DFT results

Calculations on a Ga atom (bonded to 4 O; 3.73 Å from the defect) at an O vacancy holding two H (charge 0; as two H on metals; the missing O was bonded to 1 In, 1 Ga and 1 Zn; nearest metals Ga at 1.7 Å, Zn at 2.1 Å, In at 2.2 Å, Zn at 3.4 Å and Ga at 3.5 Å) in amorphous mixed oxide of indium, gallium and zinc in the atomic proportions 2:1:2 with HSE06 on r²SCAN geometries (remark: such values missed their lab check; a learned potential made the glass) yield a ⁷¹Ga quadrupole coupling C_Q (eQV_zz/h) of 25.9 MHz.